Computed values

| Compound | Symmetry | Case | Theory | Remark | Classical capture barrier from the configuration-coordinate curves (hole capture at charge +2) [eV] | Marcus capture barrier (hole capture at charge +2) [eV] |
|---|---|---|---|---|---|---|
| monoclinic HfO₂ | P2₁/c | interstitial hydrogen atom complexed with an interstitial nitrogen atom, spin magnetic moments of 1 and 0 μB in charge states +3 and +2, respectively, metastable in charge state +2 | DFT-HSE06 | the pair isn't bound at some charges; the host also self-traps holes; such barriers missed their lab check, and real ones can be far lower | 0.00 | 0.00 |